Calculated properties

Task: estimate the DFT-HSE06 result for SnIn2Cu4Sb [Pm, No. 6].
Answer: DOS near EF (about ±0.2 eV) 0.284 states/eV per atom

Task: estimate the r2SCAN+rVV10 result for PbGe3Se6 [Pm] (+4.5% shear strain between [100] and [010]).
Answer: DOS near EF (about ±0.2 eV) 0.310 states/eV per atom and shear stress τ 1.057 GPa

Task: estimate the BLYP result for Nb3In [P63/mmc].
Answer: DOS near EF (about ±0.2 eV) 1.307 states/eV per atom

Task: estimate the MS-B86bl result for β-Nb2C (under uniaxial strain of -3% in the [11-20] direction).
Answer: DOS near EF (about ±0.2 eV) 0.427 states/eV per atom

Task: estimate the LAK result for Zr2Si [I4/mcm, No. 140] (under uniaxial strain of +1.5% in the [001] direction, other dimensions fixed).
Answer: DOS near EF (about ±0.2 eV) 0.467 states/eV per atom

Task: estimate the DFT-PBEsol result for YOs2 [Fd-3m].
Answer: DOS near EF (about ±0.2 eV) 1.022 states/eV per atom

Task: estimate the optPBE-vdW result for NiCoHf2Si4 [Pm, No. 6].
Answer: DOS near EF (about ±0.2 eV) 0.338 states/eV per atom

Q: What does SCAN give for La4Ge2SSe [Cmmm, No. 65] (external pressure of 1 GPa)?
A: The DOS near EF (about ±0.2 eV) is 0.242 states/eV per atom.

Q: What does DFT-r2SCAN give for NbZr2Si2 [P4/mbm, No. 127]?
A: The DOS near EF (about ±0.2 eV) is 0.387 states/eV per atom.

Task: estimate the DFT-PBEsol result for IrPtGeSi [Pm, No. 6] (-0.75% equibiaxial strain in (010)).
Answer: DOS near EF (about ±0.2 eV) 0.149 states/eV per atom, E_strain 1.769 meV per atom and mean in-plane stress σ∥ (positive = tensile) -2.481 GPa

Task: estimate the DFT-HSE06 result for WNb2HfC4 [R3m, No. 160].
Answer: DOS near EF (about ±0.2 eV) 0.250 states/eV per atom

Task: estimate the r2SCAN-L result for In2Rh4HfSi [P4/mmm, No. 123] (+1% equibiaxial strain in (001)).
Answer: DOS near EF (about ±0.2 eV) 0.535 states/eV per atom

Task: estimate the DFT-PBEsol result for V2WTaC4 [C2/m, No. 12] (remark: doubtful: the average over energy may be far from the value at the Fermi level itself, and can even change the other way).
Answer: DOS near EF (about ±0.2 eV) 0.434 states/eV per atom

Q: What does HISS give for GaPt2PdSc4 [R-3m, No. 166]?
A: The DOS near EF (about ±0.2 eV) is 0.455 states/eV per atom.

Task: estimate the TPSS result for quaternary Heusler SnCoRhMn [F-43m, No. 216].
Answer: DOS near EF (about ±0.2 eV) 0.281 states/eV per atom, average vF 6.388 10⁵ m/s, spin polarisation of the electronic states near the Fermi level 78.63 % and largest on-site spin moment 3.460 Bohr magnetons

Q: What does MS1 give for NbTi [Pmmn, No. 59]?
A: The DOS near EF (about ±0.2 eV) is 1.640 states/eV per atom.

Q: What does GAM give for Bi4Sc5Te [Immm, No. 71]?
A: The DOS near EF (about ±0.2 eV) is 0.347 states/eV per atom.

Q: What does optB88-vdW give for BiCoO3 [R3m]?
A: The DOS near EF (about ±0.2 eV) is 0.723 states/eV per atom, the spin polarisation of the electronic states near the Fermi level is -69.70 % and the largest on-site spin moment is 1.240 Bohr magnetons.
Experimentally, BiCoO3 (tetragonal perovskite, P4mm) has an ordered moment of 3.24 μB (for Co, 5 K, neutron powder diffraction).

Q: What does DFT-r2SCAN give for AlFeSc2C [P4/mmm, No. 123] (external pressure of 6 GPa)?
A: The DOS near EF (about ±0.2 eV) is 0.471 states/eV per atom.

Task: estimate the HSEsol result for ordered ZrS1.5Se0.5 [Fmm2, No. 42] (external pressure of 12 GPa).
Answer: DOS near EF (about ±0.2 eV) 0.322 states/eV per atom

Task: estimate the DFT-PBEsol result for CoIrSi4 [P4/mmm].
Answer: DOS near EF (about ±0.2 eV) 0.336 states/eV per atom, GH 57.39 GPa, VRH-averaged elastic modulus E 156.1 GPa, C11 256.8 GPa, C12 119.3 GPa and C13 167.9 GPa

Q: What does BEEF-vdW give for Pd3Te2 [Cmcm, No. 63]?
A: The DOS near EF (about ±0.2 eV) is 0.595 states/eV per atom.

Q: What does DFT-PBEsol give for Pd8Os [I4/mmm, No. 139] (remark: doubtful: two programs disagree under PBEsol)?
A: The DOS near EF (about ±0.2 eV) is 1.608 states/eV per atom and the largest on-site spin moment is 0.634 Bohr magnetons.

Task: estimate the DFT-r2SCAN result for WTa3 [Immm, No. 71] ([100]–[010] shear strain: +3.6%).
Answer: DOS near EF (about ±0.2 eV) 0.889 states/eV per atom, average vF 5.038 10⁵ m/s, E_strain 4.135 meV per atom and shear stress τ 2.114 GPa

Task: estimate the SCAN+rVV10 result for ZnNi2Y2 [Immm, No. 71].
Answer: DOS near EF (about ±0.2 eV) 0.622 states/eV per atom

Task: estimate the DFT (LDA) result for Sn4Ni3 [C2/m, No. 12] (remark: doubtful: the average over energy may be far from the value at the Fermi level itself, and can even change the other way).
Answer: DOS near EF (about ±0.2 eV) 0.420 states/eV per atom

Task: estimate the MS-PBEl result for YScAu2Ge2 [P3m1] (remark: doubtful: the average over energy may be far from the value at the Fermi level itself, and can even change the other way).
Answer: DOS near EF (about ±0.2 eV) 0.291 states/eV per atom

Task: estimate the DFT-r2SCAN result for HgBa5 [C2/m, No. 12].
Answer: DOS near EF (about ±0.2 eV) 1.188 states/eV per atom, GH 6.81 GPa, VRH-averaged elastic modulus E 16.80 GPa, Poisson's ratio (Voigt–Reuss–Hill average) 0.234, polycrystalline longitudinal sound velocity 2.096 km s⁻¹ and aggregate shear-wave velocity VS 1.234 km s⁻¹

Task: estimate the DFT-r2SCAN result for Cd2KGe2As3 [R-3m, No. 166].
Answer: DOS near EF (about ±0.2 eV) 0.249 states/eV per atom

Task: estimate the DFT-PBEsol result for GaFeMn6N2 [Fm-3m, No. 225].
Answer: DOS near EF (about ±0.2 eV) 0.865 states/eV per atom, spin polarisation of the electronic states near the Fermi level -12.76 % and largest on-site spin moment 2.571 Bohr magnetons

Q: What does DFT-PBEsol give for SnInTi4 [P-6m2, No. 187]?
A: The DOS near EF (about ±0.2 eV) is 1.066 states/eV per atom.

Q: What does SCAN+rVV10 give for Co2MgCaSi2 [P-3m1, No. 164] (external pressure of 3 GPa) (remark: doubtful: the average over energy may be far from the value at the Fermi level itself, and can even change the other way)?
A: The DOS near EF (about ±0.2 eV) is 0.322 states/eV per atom and the spin polarisation of the electronic states near the Fermi level is 24.80 %.